First-principles data

With DFT-PBEsol, we obtain for the (11-20) facet of CsRbHCl (No. 160) (6.8 Å thin film) a surface energy of 0.23 J/m2. With hybrid DFT (HSE06), we obtain for Ru5PtAg4Cu4 (No. 2) a volume of 14.4 Å³/atom.